At the r2SCAN+D3(BJ) level, Mo2Se3Te (P-1) (P-1 order with 41% unlike pairs) shows an E_form of -0.6 eV atom⁻¹.

According to DD-RSH-CAM, triclinic C6H2B2Cl2Se4 (P-1) (at 2 GPa) has a theoretical minimum direct band gap of 4.766 eV.

According to AM05, tetragonal TaRu4Al3 (P4/mmm) has a theoretical band-gap energy of 0.0 eV.

According to r2SCAN-L, orthorhombic CFN (Pmmn) has an electron effective mass m* of 0.77 m₀.

At the DFT (PBEsol) level, monoclinic MgLi2SiS4 (C2) shows an energy relative to the ordered I-42m structure of -7.961 meV atom⁻¹.

At the MACE-MPA-0 (machine-learned potential) level, cubic VPt3 (Pm-3m) shows a vL (polycrystal) of 4.850 km s⁻¹, a shear sound speed (polycrystalline) of 2.579 km s⁻¹ and a Debye temperature derived from elastic moduli of 347.0 K.

At the r2SCAN+SOC level, PbSi3 (P-4m2) shows a theoretical band-gap energy of 0.0 eV.

According to DFT (LDA), trigonal Sr2CdH6 (P-3m1) (remark: without LO-TO splitting) has a highest optical phonon frequency at Γ of 1301 cm-1.